Crystal & Space group & Theory & Mean atomic volume [Å³ per atom] \\
\hline
orthorhombic MoSe$_3$ & Imma & DFT-HSE06 & 22.4 \\